First-principles data

compound  case  functional  N↑ − N↓ summed over all Al atoms [electrons]  N↑ − N↓ summed over all N atoms [electrons]  N↑ − N↓ summed over all O atoms [electrons]
sapphire (Al₂O₃)  nitrogen-vacancy pair (N_O–V_Al), defect charge -3, electron spin 1/2, point symmetry ~C1  DD-PBE0 on HSE06 geometries  0.01  0.88  0.11